First-principles data

Crystal  Space group  Case  Theory  Remark  Result
ring fragment cyclo[CH2CH2CH2CH2CH] adsorbed on the Si-terminated CoSi2(111) facet  -  -  optB88-vdW//rev-vdW-DF2  the same calculation in rev-vdW-DF2 missed its lab check  energy of formation from CH4(g) and H2(g) 3.22 eV
P(SiH3)⁻ formation from gaseous P(SiH3)2 by electron-induced dipolar dissociation with loss of SiH3⁺  -  -  ωB97M-V//ωB97X-D3(BJ)  not checked against measurements  thermochemical threshold at 0 K 9.28 eV
Mo(110)-(2×1)-O (θ = 1/2, 3-fold hollow sites)  -  Si atom (bonded to H and 3 C) of intact adsorbed SiHMe3, coverage 0.89 per nm²  r2SCAN ΔSCF on r2SCAN+rVV10 geometries  not checked against measurements; at best metastable, as a reacted form is lower  core-level Si 2p3/2 binding-energy shift (relative to Si bonded to H and 3 C in gaseous SiHMe3, after adding the adsorbate-free surface's work function) -0.62 eV; initial-state part of the Si 2p3/2 shift (relative to Si bonded to H and 3 C in gaseous SiHMe3, after adding the adsorbate-free surface's work function) 1.77 eV; final-state (screening) part of the Si 2p3/2 shift (relative to Si bonded to H and 3 C in gaseous SiHMe3, after adding the adsorbate-free surface's work function) -2.39 eV
antipolar orthorhombic Pbca ZrO2 with a calcium cation fraction of 3.12% and a compensating oxygen-vacancy concentration of 1.56% of O sites  -  clamped to the polar phase's (001) plane at -1% biaxial strain, in its own lowest orientation, one quasi-random Zr31CaO63 cell  HSE06 on r2SCAN+rVV10 geometries  not checked against measurements  ΔE relative to the polar Pca2_1 film -11.5 meV per formula unit
reaction AlH(dmap)* → AlH* + dmap* on Cu(111)  -  dmap: 1-dimethylamino-2-propoxide  RPBE//rev-vdW-DF2  this method puts whole depositions too far uphill  energy change of the surface reaction, each species adsorbed on its own 2.03 eV
zinc-blende AlP  -  C interstitial (C_i)  DD-RSH-CAM  -  nearest-neighbour C–P distance, charge state +2 1.62 Å; nearest-neighbour C–P distance, charge state +1 1.65 Å; nearest-neighbour C–P distance, charge state 0 1.70 Å; nearest-neighbour C–P distance, charge state -1 1.76 Å; nearest-neighbour C–P distance, charge state -2 1.86 Å
V_O near the m-HfO2(001)/a-SiO2 interface  -  0.8 Å into the monoclinic HfO2 from interface 2, total charge +1, reaction: H in the O vacancy → the vacancy + H on a nearby anion  HSE06  one path at one site in one model; not checked against measurements  forward reaction barrier 2.37 eV; reverse barrier 0.39 eV; total-energy change from initial to final state 1.97 eV
a-InGaZnO4 at a low density of 4.75 g/cm³  -  In atom (bonded to 4 O; to 5 O without the defect; 2.46 Å from the defect) at an O vacancy holding one H (charge +1; as H on metal; the missing O was bonded to 2 In and 1 Ga; nearest metals Ga at 1.9 Å, In at 2.1 Å, In at 2.5 Å, Ga at 3.3 Å and In at 3.7 Å)  r2SCAN  not checked against measurements; a learned potential made the glass; without the cell's charged background, about 0.2 eV higher per unit of positive charge; with the core hole its sign may differ  initial-state In 1s core-level binding energy shift relative to the In average in the defect-free film 0.65 eV; initial-state chemical shift of the In 1s XPS binding energy from the same atom's defect-free value 0.64 eV
NiSi  Pnma, No. 62  Ti diffusing by the vacancy mechanism, on Ni's site, paired with a vacancy of Ni, axes b < a < c  r2SCAN  -  net Bader charge of the Ti atom in the transition state 1.28 e; Ti magnetic moment at the saddle point 0.0 μ_B; relaxation volume at the saddle point 8.6 Å3; minimum Ti-Si distance at the transition state 2.45 Å; minimum Ti-Ni distance at the transition state 2.70 Å
ZrVP  Pnma, No. 62  r2SCAN structure, axes b < a < c  PBEsol  -  ρ₀λ product along a (constant mean free path approximation) 17.4 ×10⁻¹⁶ Ω m²; b-axis ρ₀λ figure of merit in the constant-mean-free-path approximation 22.7 ×10⁻¹⁶ Ω m²; ρ₀λ product along c (constant mean free path approximation) 19.4 ×10⁻¹⁶ Ω m²; resistivity-mean free path product ρλ in the constant-λ approximation (from the orientationally averaged conductivity) 19.6 ×10⁻¹⁶ Ω m²
interstitial Al solute atom in hydrogen-containing amorphous silicon nitride (SiN:H, 20% H)  -  mean over cells' lowest sites  PBEsol on r2SCAN geometries  not checked against measurements; the glass is a bond-switching model; the guest binds to a flaw of the glass in some cells  (3+/+) CTL above the VBM 0.35 eV
aluminum (110) surface, bare before adsorption, with 2.2 × 10¹⁴ F atoms/cm² adsorbed  -  reaction F(g) → F(surface), 0.90 nm² cell  rev-vdW-DF2//r2SCAN+rVV10  r2SCAN+rVV10 missed its lab check  coverage-averaged reaction energy, 0 → this coverage -5.49 eV